{"formula": "V2ZnO2F8", "sg": "P-1, #2", "case": "conduction electrons", "xc": "HSE06+SOC", "remark": "The electrons are so heavy that they may hop rather than move in bands, which the calculation assumes", "600 K Seebeck coefficient when doped to 1e+18 carriers per cubic centimeter [uV/K]": -858, "600 K Seebeck coefficient when doped to 1e+19 carriers per cubic centimeter [uV/K]": -659, "600 K Seebeck coefficient when doped to 1e+20 carriers per cubic centimeter [uV/K]": -460, "600 K Seebeck coefficient when doped to 1e+21 carriers per cubic centimeter [uV/K]": -260}
{"formula": "MgSrBaAsP", "sg": "Cmc21, #36", "case": "conduction electrons", "xc": "r²SCAN+SOC", "600 K Seebeck coefficient when doped to 1e+18 carriers per cubic centimeter [uV/K]": -491, "600 K Seebeck coefficient when doped to 1e+19 carriers per cubic centimeter [uV/K]": -296, "600 K Seebeck coefficient when doped to 1e+20 carriers per cubic centimeter [uV/K]": -127, "600 K Seebeck coefficient when doped to 1e+21 carriers per cubic centimeter [uV/K]": -61}
{"formula": "Ca5SrS6", "sg": "C2/m, #12", "case": "hole-type charge carriers", "xc": "HSE06+SOC", "600 K Seebeck coefficient when doped to 1e+18 carriers per cubic centimeter [uV/K]": 636, "600 K Seebeck coefficient when doped to 1e+19 carriers per cubic centimeter [uV/K]": 439, "600 K Seebeck coefficient when doped to 1e+20 carriers per cubic centimeter [uV/K]": 251, "600 K Seebeck coefficient when doped to 1e+21 carriers per cubic centimeter [uV/K]": 107}
{"formula": "CdAg2SiTe2Se2", "sg": "Fmm2, #42", "case": "hole-type charge carriers", "xc": "HSE06+SOC", "600 K Seebeck coefficient when doped to 1e+18 carriers per cubic centimeter [uV/K]": 637, "600 K Seebeck coefficient when doped to 1e+19 carriers per cubic centimeter [uV/K]": 440, "600 K Seebeck coefficient when doped to 1e+20 carriers per cubic centimeter [uV/K]": 252, "600 K Seebeck coefficient when doped to 1e+21 carriers per cubic centimeter [uV/K]": 89}
{"formula": "Pb2Sb2O7", "sg": "Ima2", "case": "electrons", "xc": "r²SCAN+SOC", "600 K Seebeck coefficient when doped to 1e+18 carriers per cubic centimeter [uV/K]": -612, "600 K Seebeck coefficient when doped to 1e+19 carriers per cubic centimeter [uV/K]": -414, "600 K Seebeck coefficient when doped to 1e+20 carriers per cubic centimeter [uV/K]": -225, "600 K Seebeck coefficient when doped to 1e+21 carriers per cubic centimeter [uV/K]": -74}
{"formula": "(UO2)2(C2O4)(OH)2·2H2O", "sg": "P-1, #2", "case": "conduction electrons", "xc": "r²SCAN+SOC", "remark": "The electrons are so heavy that they may hop rather than move in bands, which the calculation assumes", "600 K Seebeck coefficient when doped to 1e+18 carriers per cubic centimeter [uV/K]": -853, "600 K Seebeck coefficient when doped to 1e+19 carriers per cubic centimeter [uV/K]": -654, "600 K Seebeck coefficient when doped to 1e+20 carriers per cubic centimeter [uV/K]": -456, "600 K Seebeck coefficient when doped to 1e+21 carriers per cubic centimeter [uV/K]": -254}
{"formula": "HgZnSe2", "sg": "Cm", "case": "holes", "xc": "r²SCAN+SOC", "remark": "The undoped crystal's own electrons and holes change the coefficient by 10 μV/K or more up to 10¹⁸ per cm³ at 600 K and up to 10¹⁹ at 900 K, and the second set's often at heavier doping and lower temperature too. Those values, of which some even have their sign reversed, hang on the gap, and on giving electrons and holes the same relaxation time. r2SCAN usually makes a gap too narrow. HSE06 gives these bands a gap of 0.84 eV", "600 K Seebeck coefficient when doped to 1e+18 carriers per cubic centimeter [uV/K]": 186, "600 K Seebeck coefficient when doped to 1e+19 carriers per cubic centimeter [uV/K]": 366, "600 K Seebeck coefficient when doped to 1e+20 carriers per cubic centimeter [uV/K]": 203, "600 K Seebeck coefficient when doped to 1e+21 carriers per cubic centimeter [uV/K]": 87}
{"formula": "TiHf3O8", "sg": "I-42m, #121", "case": "conduction electrons", "xc": "HSE06+SOC", "600 K Seebeck coefficient when doped to 1e+18 carriers per cubic centimeter [uV/K]": -758, "600 K Seebeck coefficient when doped to 1e+19 carriers per cubic centimeter [uV/K]": -559, "600 K Seebeck coefficient when doped to 1e+20 carriers per cubic centimeter [uV/K]": -362, "600 K Seebeck coefficient when doped to 1e+21 carriers per cubic centimeter [uV/K]": -169}
{"formula": "RbBF4 (rubidium tetrafluoroborate)", "sg": "Pnma, #62", "case": "hole-type charge carriers", "xc": "HSE06+SOC", "remark": "The holes are so heavy that they may hop rather than move in bands, which the calculation assumes", "600 K Seebeck coefficient when doped to 1e+18 carriers per cubic centimeter [uV/K]": 946, "600 K Seebeck coefficient when doped to 1e+19 carriers per cubic centimeter [uV/K]": 747, "600 K Seebeck coefficient when doped to 1e+20 carriers per cubic centimeter [uV/K]": 549, "600 K Seebeck coefficient when doped to 1e+21 carriers per cubic centimeter [uV/K]": 350}
{"formula": "SnTeSe4", "sg": "C2/m, #12", "case": "conduction electrons", "xc": "HSE06+SOC", "600 K Seebeck coefficient when doped to 1e+18 carriers per cubic centimeter [uV/K]": -381, "600 K Seebeck coefficient when doped to 1e+19 carriers per cubic centimeter [uV/K]": -362, "600 K Seebeck coefficient when doped to 1e+20 carriers per cubic centimeter [uV/K]": -187, "600 K Seebeck coefficient when doped to 1e+21 carriers per cubic centimeter [uV/K]": -58}
{"formula": "TiGa5Y3O14", "sg": "P321, #150", "case": "conduction electrons", "xc": "r²SCAN+SOC", "600 K Seebeck coefficient when doped to 1e+18 carriers per cubic centimeter [uV/K]": -722, "600 K Seebeck coefficient when doped to 1e+19 carriers per cubic centimeter [uV/K]": -523, "600 K Seebeck coefficient when doped to 1e+20 carriers per cubic centimeter [uV/K]": -324, "600 K Seebeck coefficient when doped to 1e+21 carriers per cubic centimeter [uV/K]": -116}
{"formula": "MgHgSe2", "sg": "Pmn21", "case": "holes", "xc": "r²SCAN+SOC", "remark": "The undoped crystal's own electrons and holes change the coefficient by 10 μV/K or more up to 10¹⁸ per cm³ at 900 K, and the second set's often at heavier doping and lower temperature too. Those values hang on the gap, and on giving electrons and holes the same relaxation time. r2SCAN usually makes a gap too narrow. HSE06 gives these bands a gap of 1.28 eV", "600 K Seebeck coefficient when doped to 1e+18 carriers per cubic centimeter [uV/K]": 563, "600 K Seebeck coefficient when doped to 1e+19 carriers per cubic centimeter [uV/K]": 368, "600 K Seebeck coefficient when doped to 1e+20 carriers per cubic centimeter [uV/K]": 188, "600 K Seebeck coefficient when doped to 1e+21 carriers per cubic centimeter [uV/K]": 73}
{"formula": "SnAlCuSe4", "sg": "I-4, #82", "case": "hole-type charge carriers", "xc": "HSE06+SOC", "600 K Seebeck coefficient when doped to 1e+18 carriers per cubic centimeter [uV/K]": 644, "600 K Seebeck coefficient when doped to 1e+19 carriers per cubic centimeter [uV/K]": 448, "600 K Seebeck coefficient when doped to 1e+20 carriers per cubic centimeter [uV/K]": 263, "600 K Seebeck coefficient when doped to 1e+21 carriers per cubic centimeter [uV/K]": 121}
{"formula": "AgLaBaSeS2", "sg": "Cmcm, #63", "case": "conduction electrons", "xc": "HSE06+SOC", "600 K Seebeck coefficient when doped to 1e+18 carriers per cubic centimeter [uV/K]": -563, "600 K Seebeck coefficient when doped to 1e+19 carriers per cubic centimeter [uV/K]": -366, "600 K Seebeck coefficient when doped to 1e+20 carriers per cubic centimeter [uV/K]": -179, "600 K Seebeck coefficient when doped to 1e+21 carriers per cubic centimeter [uV/K]": -53}
{"formula": "V2Ca4O9", "sg": "P-3c1, #165", "case": "hole-type charge carriers", "xc": "r²SCAN+SOC", "remark": "The holes are so heavy that they may hop rather than move in bands, which the calculation assumes", "600 K Seebeck coefficient when doped to 1e+18 carriers per cubic centimeter [uV/K]": 836, "600 K Seebeck coefficient when doped to 1e+19 carriers per cubic centimeter [uV/K]": 637, "600 K Seebeck coefficient when doped to 1e+20 carriers per cubic centimeter [uV/K]": 438, "600 K Seebeck coefficient when doped to 1e+21 carriers per cubic centimeter [uV/K]": 236}
{"formula": "DyTlSe2", "sg": "R-3m, #166", "case": "hole-type charge carriers", "xc": "HSE06 hybrid DFT", "600 K Seebeck coefficient when doped to 1e+18 carriers per cubic centimeter [uV/K]": 422, "600 K Seebeck coefficient when doped to 1e+19 carriers per cubic centimeter [uV/K]": 231, "600 K Seebeck coefficient when doped to 1e+20 carriers per cubic centimeter [uV/K]": 83}
{"formula": "langasite-type Ba3Zn3TeO14P2", "case": "conduction electrons", "xc": "r²SCAN+SOC", "600 K Seebeck coefficient when doped to 1e+18 carriers per cubic centimeter [uV/K]": -501, "600 K Seebeck coefficient when doped to 1e+19 carriers per cubic centimeter [uV/K]": -306, "600 K Seebeck coefficient when doped to 1e+20 carriers per cubic centimeter [uV/K]": -130}
{"formula": "K2BaCr2O8", "sg": "R-3m", "case": "holes", "xc": "HSE06+SOC", "600 K Seebeck coefficient when doped to 1e+18 carriers per cubic centimeter [uV/K]": 766, "600 K Seebeck coefficient when doped to 1e+19 carriers per cubic centimeter [uV/K]": 567, "600 K Seebeck coefficient when doped to 1e+20 carriers per cubic centimeter [uV/K]": 370, "600 K Seebeck coefficient when doped to 1e+21 carriers per cubic centimeter [uV/K]": 187}
{"formula": "C2H6KN4O4P", "sg": "Fdd2", "case": "holes", "xc": "r²SCAN+SOC", "remark": "The holes are so heavy that they may hop rather than move in bands, which the calculation assumes", "600 K Seebeck coefficient when doped to 1e+18 carriers per cubic centimeter [uV/K]": 809, "600 K Seebeck coefficient when doped to 1e+19 carriers per cubic centimeter [uV/K]": 611, "600 K Seebeck coefficient when doped to 1e+20 carriers per cubic centimeter [uV/K]": 412, "600 K Seebeck coefficient when doped to 1e+21 carriers per cubic centimeter [uV/K]": 209}
{"formula": "CaSr3O4", "sg": "Cmmm, #65", "case": "hole-type charge carriers", "xc": "HSE06+SOC", "600 K Seebeck coefficient when doped to 1e+18 carriers per cubic centimeter [uV/K]": 814, "600 K Seebeck coefficient when doped to 1e+19 carriers per cubic centimeter [uV/K]": 616, "600 K Seebeck coefficient when doped to 1e+20 carriers per cubic centimeter [uV/K]": 420, "600 K Seebeck coefficient when doped to 1e+21 carriers per cubic centimeter [uV/K]": 237}
{"formula": "Rh3InSnSe2", "sg": "R-3m", "case": "electrons", "xc": "r²SCAN+SOC", "remark": "The undoped crystal's own electrons and holes change the coefficient by 10 μV/K or more up to 10²¹ per cm³ at 300 K, up to 10²¹ at 600 K and up to 10²¹ at 900 K, and the second set's often at heavier doping and lower temperature too. Those values hang on the overlap, and on giving electrons and holes the same relaxation time. r2SCAN can close a real gap. HSE06 gives these bands no gap", "600 K Seebeck coefficient when doped to 1e+18 carriers per cubic centimeter [uV/K]": -17, "600 K Seebeck coefficient when doped to 1e+19 carriers per cubic centimeter [uV/K]": -17, "600 K Seebeck coefficient when doped to 1e+20 carriers per cubic centimeter [uV/K]": -20, "600 K Seebeck coefficient when doped to 1e+21 carriers per cubic centimeter [uV/K]": -39}
{"formula": "wurtzite-stannite CdCu2SiSe4", "case": "conduction electrons", "xc": "r²SCAN+SOC", "remark": "The undoped crystal's own electrons and holes change the coefficient by 10 μV/K or more up to 10¹⁸ per cm³ at 900 K, and the second set's often at heavier doping and lower temperature too. Those values hang on the gap, and on giving electrons and holes the same relaxation time. r2SCAN usually makes a gap too narrow. HSE06 gives these bands a gap of 1.53 eV", "600 K Seebeck coefficient when doped to 1e+18 carriers per cubic centimeter [uV/K]": -321, "600 K Seebeck coefficient when doped to 1e+19 carriers per cubic centimeter [uV/K]": -146, "600 K Seebeck coefficient when doped to 1e+20 carriers per cubic centimeter [uV/K]": -49}
{"formula": "tetragonal lanthanum oxyfluoride", "case": "hole-type charge carriers", "xc": "r²SCAN+SOC", "600 K Seebeck coefficient when doped to 1e+18 carriers per cubic centimeter [uV/K]": 832, "600 K Seebeck coefficient when doped to 1e+19 carriers per cubic centimeter [uV/K]": 634, "600 K Seebeck coefficient when doped to 1e+20 carriers per cubic centimeter [uV/K]": 435, "600 K Seebeck coefficient when doped to 1e+21 carriers per cubic centimeter [uV/K]": 238}
{"formula": "Sr2H3I", "sg": "P-3m1, #164", "case": "conduction electrons", "xc": "r²SCAN+SOC", "600 K Seebeck coefficient when doped to 1e+18 carriers per cubic centimeter [uV/K]": -732, "600 K Seebeck coefficient when doped to 1e+19 carriers per cubic centimeter [uV/K]": -534, "600 K Seebeck coefficient when doped to 1e+20 carriers per cubic centimeter [uV/K]": -338, "600 K Seebeck coefficient when doped to 1e+21 carriers per cubic centimeter [uV/K]": -153}
{"formula": "Sn2IF3", "sg": "Cmcm", "case": "electrons", "xc": "HSE06+SOC", "600 K Seebeck coefficient when doped to 1e+18 carriers per cubic centimeter [uV/K]": -656, "600 K Seebeck coefficient when doped to 1e+19 carriers per cubic centimeter [uV/K]": -459, "600 K Seebeck coefficient when doped to 1e+20 carriers per cubic centimeter [uV/K]": -272, "600 K Seebeck coefficient when doped to 1e+21 carriers per cubic centimeter [uV/K]": -112}
{"formula": "IrAgS2", "sg": "P21/m, #11", "case": "conduction electrons", "xc": "r²SCAN+SOC", "remark": "The undoped crystal's own electrons and holes change the coefficient by 10 μV/K or more up to 10¹⁸ per cm³ at 900 K, and the second set's often at heavier doping and lower temperature too. Those values hang on the gap, and on giving electrons and holes the same relaxation time. r2SCAN usually makes a gap too narrow. HSE06 gives these bands a gap of 1.82 eV", "600 K Seebeck coefficient when doped to 1e+18 carriers per cubic centimeter [uV/K]": -619, "600 K Seebeck coefficient when doped to 1e+19 carriers per cubic centimeter [uV/K]": -421, "600 K Seebeck coefficient when doped to 1e+20 carriers per cubic centimeter [uV/K]": -230, "600 K Seebeck coefficient when doped to 1e+21 carriers per cubic centimeter [uV/K]": -84}
{"formula": "SnIn2CdAs4", "sg": "I-42m, #121", "case": "hole-type charge carriers", "xc": "HSE06+SOC", "600 K Seebeck coefficient when doped to 1e+18 carriers per cubic centimeter [uV/K]": 274, "600 K Seebeck coefficient when doped to 1e+19 carriers per cubic centimeter [uV/K]": 342, "600 K Seebeck coefficient when doped to 1e+20 carriers per cubic centimeter [uV/K]": 175, "600 K Seebeck coefficient when doped to 1e+21 carriers per cubic centimeter [uV/K]": 74}
{"formula": "KSrAsO4·8H2O", "sg": "I41md, #109", "case": "conduction electrons", "xc": "r²SCAN+SOC", "600 K Seebeck coefficient when doped to 1e+18 carriers per cubic centimeter [uV/K]": -506, "600 K Seebeck coefficient when doped to 1e+19 carriers per cubic centimeter [uV/K]": -310, "600 K Seebeck coefficient when doped to 1e+20 carriers per cubic centimeter [uV/K]": -135}
{"formula": "TbTlTe2", "sg": "R-3m, #166", "case": "conduction electrons", "xc": "HSE06 hybrid DFT", "600 K Seebeck coefficient when doped to 1e+18 carriers per cubic centimeter [uV/K]": -675, "600 K Seebeck coefficient when doped to 1e+19 carriers per cubic centimeter [uV/K]": -477, "600 K Seebeck coefficient when doped to 1e+20 carriers per cubic centimeter [uV/K]": -281, "600 K Seebeck coefficient when doped to 1e+21 carriers per cubic centimeter [uV/K]": -98}
{"formula": "Mg(H2PO4)2·2H2O", "sg": "P21/c, #14", "case": "hole-type charge carriers", "xc": "HSE06+SOC", "remark": "The holes are so heavy that they may hop rather than move in bands, which the calculation assumes", "600 K Seebeck coefficient when doped to 1e+18 carriers per cubic centimeter [uV/K]": 827, "600 K Seebeck coefficient when doped to 1e+19 carriers per cubic centimeter [uV/K]": 629, "600 K Seebeck coefficient when doped to 1e+20 carriers per cubic centimeter [uV/K]": 430, "600 K Seebeck coefficient when doped to 1e+21 carriers per cubic centimeter [uV/K]": 229}
{"formula": "3R-RhAgO2", "case": "conduction electrons", "xc": "r²SCAN+SOC", "remark": "The undoped crystal's own electrons and holes change the coefficient by 10 μV/K or more up to 10¹⁹ per cm³ at 900 K, and the second set's often at heavier doping and lower temperature too. Those values hang on the gap, and on giving electrons and holes the same relaxation time. r2SCAN usually makes a gap too narrow. HSE06 gives these bands a gap of 2.12 eV", "600 K Seebeck coefficient when doped to 1e+18 carriers per cubic centimeter [uV/K]": -644, "600 K Seebeck coefficient when doped to 1e+19 carriers per cubic centimeter [uV/K]": -453, "600 K Seebeck coefficient when doped to 1e+20 carriers per cubic centimeter [uV/K]": -260, "600 K Seebeck coefficient when doped to 1e+21 carriers per cubic centimeter [uV/K]": -98}
{"formula": "anti-Ruddlesden–Popper Ba4As2O", "sg": "I4/mmm", "case": "holes", "xc": "r²SCAN+SOC", "remark": "The undoped crystal's own electrons and holes change the coefficient by 10 μV/K or more up to 10¹⁸ per cm³ at 900 K, and the second set's often at heavier doping and lower temperature too. Those values hang on the gap, and on giving electrons and holes the same relaxation time. r2SCAN usually makes a gap too narrow. HSE06 gives these bands a gap of 1.13 eV", "600 K Seebeck coefficient when doped to 1e+18 carriers per cubic centimeter [uV/K]": 560, "600 K Seebeck coefficient when doped to 1e+19 carriers per cubic centimeter [uV/K]": 366, "600 K Seebeck coefficient when doped to 1e+20 carriers per cubic centimeter [uV/K]": 207, "600 K Seebeck coefficient when doped to 1e+21 carriers per cubic centimeter [uV/K]": 116}